First-principles data

Crystal  Space group  Theory  E_surf [J m-2]  Workfunction ϕ [eV]
Ag3 Al4  R-3m, #166  r²SCAN+D4, for its lowest face  0.97  4.26